Crystal; Space group; Method; Remark; Energy of mixing from MnFe8Pd3 and VFe8Pd3 in the Pmmm structure [meV/atom]
MnVFe16Pd6; Fmmm; DFT-r2SCAN; doubtful: it includes the strain energy of another functional's geometry; 17.92